Formula, Space group, System, Method, Remark, Result
amorphous In-Ga oxide (In:Ga = 3:1), -, "O atom (bonded to 3 In; 3.57 Å from the defect) at interstitial H (charge -1; as H on metal; nearest metals In at 1.8 Å, In at 2.3 Å, Ga at 2.4 Å, Ga at 2.6 Å and Ga at 2.9 Å)", r2SCAN, such values missed their lab check; a learned potential made the glass; it may ionize in a larger cell; usually not the lowest form at this charge, nuclear quadrupole coupling constant C_Q of ¹⁷O 5.04 MHz; η (EFG) 0.23
SiC, F-43m, "Si on C's site at the Si core of the 90° Shockley partial, Burgers vector 1/6⟨112⟩, line along ⟨110⟩, glide plane (111), core structure: glide set, with the double-period reconstruction, one defect per 12.3 Å of line", r2SCAN, this method missed its lab check in Si, "defect–dislocation interaction energy at defect charge q = 0, with attraction counted as positive 2.34 eV"
vapor-phase oxidative addition (OA) step RhCl3 + Si2H6 → Rh(SiH3)2Cl3, -, -, transition-state theory with Eckart tunneling on CCSD(T)//ωB97X-D3(BJ), "the same calculation in ωB97M-V missed its lab check on rates; in ωB97M-V at 300 °C it's limited by collisions, so only an upper bound; a ground state's spin is unsure; one step's saddle wasn't found in DFT; needs a change of spin, so may be far slower; overstated, as the saddle lies below the reactants; may be far slower at low pressure; a path in another spin may be far faster; its basis overbinds saddles with such heavy atoms, so the barrier is probably too low", log10 of the high-pressure-limit rate constant (cm³ molecule⁻¹ s⁻¹) for the triplet pathway at 100 °C -9.5; log10 of the high-pressure-limit rate constant (cm³ molecule⁻¹ s⁻¹) for the triplet pathway at 200 °C -9.4; log10 of the high-pressure-limit rate constant (cm³ molecule⁻¹ s⁻¹) for the triplet pathway at 300 °C -9.4; log10 of the high-pressure-limit rate constant (cm³ molecule⁻¹ s⁻¹) for the triplet pathway at 400 °C -9.4
SiHCl3* → SiHCl2* + Cl* over Ni-terminated δ-phase Ni2Si(100) (setting b < a < c) carrying 22.9 Ni atoms nm⁻², -, 1.05 nm² cell, harmonic transition-state theory on RPBE//rev-vdW-DF2, an adsorbed state may be short-lived; it may split as it lands; the saddle is mainly another motion than the bond's breaking, lg(k_fwd/s⁻¹) at 200 °C 7.8; lg(k_fwd/s⁻¹) at 300 °C 8.6; lg(k_fwd/s⁻¹) at 400 °C 9.2
cubic VC, "Fm-3m, No. 225", "in tension along [111], other stresses relaxed", r2SCAN, "run without spin, though a magnetic state lies lower at the highest stress", energy relative to the unstrained structure at 1% tensile strain 1.4 meV per atom; energy relative to the unstrained structure at 2.5% tensile strain 8.7 meV per atom; energy relative to the unstrained structure at 5% tensile strain 34.4 meV per atom; energy relative to the unstrained structure at 7.5% tensile strain 75.5 meV per atom
bare Cu(111), -, "C atom (bonded to 3 H and C; one of 3 alike) of intact adsorbed tBuNH2, coverage 1.14 per nm²", r2SCAN on r2SCAN+rVV10 geometries, the hole is probably overscreened in this small cell, Bader charge of C with the core hole (hole charge included) -1.11 e; extra electrons in the adsorbate's Bader volumes with the core hole relative to the ground state (overestimate of charge transfer) 0.35
the reaction N2O* → N2* + O* on Ir(111) precovered with 2.9 PF3 per nm², -, 1.03 nm² cell, optB88-vdW//rev-vdW-DF2, not checked against measurements, reaction energy with each species adsorbed separately -2.20 eV
reactant complex of the gas-phase oxidative addition Ir(Me-amd)(CO)2 + N2H4 → Ir(Me-amd)(NH2)2(CO)2, -, "singlet; Me-amd: N,N'-dimethylacetamidinate", PBE0-D3(BJ)//ωB97X-D3(BJ), not checked against measurements, ΔH(298 K) relative to separated reactants -25.3 kJ mol⁻¹
SiH2I2* scission to SiH2I* + I* on Si-terminated IrSi (011) (axis convention b < a < c) precovered by 8.9 Cl nm⁻², -, 1.57 nm² cell, harmonic transition-state theory on optB88-vdW//rev-vdW-DF2, the same calculation in rev-vdW-DF2 missed its lab check on clean surfaces' barriers; DFT didn't follow the whole path, "log10 of the reverse rate constant in s⁻¹ at 300 °C, per site at unit coverages -3.2"
reaction Ru(cyclo[C(CHCH3)CHCHCHCH])* → Ru* + cyclo[C(CHCH3)CHCHCHCH]* on Ru/Si-terminated CsCl-type RuSi(110) precovered with 12.3 Si per nm², -, 0.97 nm² cell, rev-vdW-DF2, the surface itself rearranges, length of the breaking Ru-C bond in the transition state 2.92 Å; magnitude of the imaginary frequency at the transition state in the rigid-slab approximation 67 cm-1; transition-state net Bader charge of the adsorbate -1.41 e; ΔZPE‡ (forward) -0.06 eV
cubic C, "Fd-3m, No. 227", "point defect Tc_C, charge +1, spin 1, about Td symmetry, nucleus: C with 4 C at 1.51 to 1.56 Å, 2.58 Å from the atom with the most spin, mean of 12 alike", DD-PBE0 on HSE06 geometries, -, "isotropic ¹³C hyperfine coupling constant 16.7 MHz; dipolar part of the ¹³C hyperfine interaction, (A∥ − A_iso)/2 2.03 MHz; net unpaired spin inside the atomic Voronoi polyhedron 0.025 electrons"
"tetragonal (P42/nmc) phase of HfO2 doped with Lu on 6.25% of cation sites, with 1.56% of the O sites vacant for charge compensation", -, "clamped to the polar phase's (001) plane at +2% biaxial strain, in its own lowest orientation, one quasi-random Hf30Lu2O63 cell", r2SCAN+rVV10, "this method missed its lab check; the tetragonal cell is distorted, and is tetragonal only on average", "mean static relative permittivity at constant strain 27.2; static permittivity normal to the film at fixed strain, with its fourfold axis in the film's plane 26.9; lowest eigenvalue of the clamped static dielectric tensor 17.0; intermediate principal static dielectric constant at constant strain 26.7; ε_max^S (static, largest principal value) 37.9"
otherwise clean (11-20)-oriented GaN surface, -, "reaction N2H4(g) + C2H5* → N2H3* + C2H6(g) (exchange with a surface group; the molecule's H atom bonds to the surface group's C atom, and the rest of the molecule stays on the surface) at a surface Ga atom, a neighbouring N bears H, 1.14 nm² cell", transition-state theory on ωB97M-V//r2SCAN+rVV10, not checked against measurements, log10 k_ads→TS (k in s⁻¹) at 700 °C 4.0; log10 k_ads→TS (k in s⁻¹) at 900 °C 5.6; log10 k_ads→TS (k in s⁻¹) at 1100 °C 6.7
the gas-phase dissociative electron attachment e⁻ + TeH(NEt2) → TeH⁻ + NEt2, -, -, B2GP-PLYP-D3(BJ)//ωB97X-D3(BJ), not checked against measurements, 0 K thermochemical limit for the reaction -0.29 eV
a-InGaZnO (In:Ga:Zn = 1:3:6), -, hydroxyl's H at interstitial H (charge -1; with two electrons trapped on metals), HSE06 on r2SCAN geometries, "such values missed their lab check, which had only other elements; a learned potential made the glass; some sites may ionize in a larger cell; some sites include a lasting rearrangement of the glass; most sites are probably less stable than at charge +1", "²H nuclear quadrupole coupling constant C_Q (mean absolute value, 32 sites) 0.246 MHz; minimum magnitude of the ²H quadrupolar coupling constant C_Q over 32 sites 0.185 MHz; unsigned quadrupolar coupling C_Q of the ²H nucleus, greatest value among 32 sites 0.304 MHz; 1σ width of the distribution of ²H quadrupolar coupling (C_Q) magnitudes over 32 sites 0.036 MHz; avg. absolute ²H QCC (C_Q, 7 sites, attached O bonded to 1 Ga + 1 Zn) 0.259 MHz; avg. absolute ²H QCC (C_Q, 9 sites, attached O bonded to 1 Ga + 2 Zn) 0.241 MHz"
substitutional Cu on the Si site at the Si-terminated CoSi2(111)/Ti(0001) coincidence interface, -, "one solute atom per 0.86 nm², matched at 7:12 surface cells, rotated by 10.9°, Ti strained by -2.2% and -2.2%", PBEsol, "the same calculation in r2SCAN missed its lab check; an idealized interface, with no sites tried inside the Ti; the partner has distorted; the interface was relaxed in a higher electronic state; the conductor would break within itself first", "solute-induced change in the work of separation per solute atom in the Rice-Wang model, solute on the Ti side after fracture (negative = embrittling) 0.38 eV"
an O vacancy near the interface of SiO2 on relaxed Si0.25Ge0.75(001), -, "4.0 Å into the amorphous SiO2 from interface 1, at a site bonded to 2 Si", HSE06, one site in one model; one charge is only metastable; not converged with the cell's size; this method missed its lab check, "mass-weighted atomic displacement on charge capture or emission, ΔQ (+2/+1) 4.1 amu^½ Å"
amorphous SiO2 with 4.1 OH per nm², -, "O atom (in C2H7O3Si; bonded to C and Si) of the adsorbed product of the step O-Si(OMe)3* + H2O → O-Si(OH)(OMe)2* + MeOH (earlier: Si(OMe)4 binds at O-H and loses OMe as MeOH), coverage 0.69 per nm²", r2SCAN on r2SCAN+rVV10 geometries, "one small patch, and a learned potential made the glass; the surface is metastable, as it has a lower form; the product may have lower forms", Q_Bader of O (ground state) -1.39 e; Bader charge of O with the core hole (hole charge included) -0.77 e; extra electrons in the adsorbate's Bader volumes with the core hole relative to the ground state (overestimate of charge transfer) 0.09
"bulk α (corundum, R-3c) Ga2O3", -, -, r2SCAN on r2SCAN+rVV10 geometries, not checked against measurements, "E_rel (ref. bulk β, C2/m) 28.6 meV per cation"
one nitrogen atom introduced into the amorphous TiN structure, -, "mean over cells, without zero-point energy", r2SCAN, "not checked against measurements; exchange with the host's own atoms wasn't searched, and may be easier; for H in metallic glasses such barriers are mostly above the measured ones; a learned potential made the glass", per-atom activation energy of the permeation coefficient with N2 gas as the reference state 1.25 eV
orthorhombic PdSi, "Pnma, No. 62", "cleavage on the (001) plane, MnP-type structure, axes b < a < c, cut between atomic planes 0.89 Å apart, with Si outermost on both sides", r2SCAN, -, decohesion stress at 1.05 Å opening without atomic relaxation 18.7 GPa; decohesion stress at 1.4 Å opening without atomic relaxation 13.5 GPa; decohesion stress at 1.9 Å opening without atomic relaxation 7.11 GPa; decohesion stress at 2.6 Å opening without atomic relaxation 2.36 GPa; decohesion stress at 3.6 Å opening without atomic relaxation 0.63 GPa
tetragonal NbAl3, "I4/mmm, No. 139", "(101) surface, D022 structure, 17.5 Å slab, with a stepped cut in a cell of 5.07 × 7.42 Å at 73°, for the Al atom 0.75 Å below the outermost atom", r2SCAN, r2SCAN probably overstates the clean faces' magnetism, net Bader charge 0.11 e; minimum Al-Al distance 2.67 Å; atomic moment μ_at 0.00 Bohr magnetons
the reactant complex of the gas-phase protolysis W(NH2)2F4 + NH3 → W(NH2)3F3 + HF, -, singlet, PW6B95-D3(BJ)//ωB97X-D3(BJ), not checked against measurements, ΔH(298 K) relative to separated reactants -58.9 kJ mol⁻¹
regular Hf–O bond near the m-HfO2(001)/a-SiO2 interface, -, "0.3 Å into the monoclinic HfO2 from interface 1, total charge 0, reaction: Hf-O + H2S → Hf-SH + H-O", HISS, one path at one site in one model; not checked against measurements, "E_IS − E(site⁰) − E(H2S, gas) 0.43 eV; apparent reaction barrier measured from the isolated neutral site and gaseous H2S 1.28 eV; E_FS relative to neutral site + H2S(g) 0.66 eV"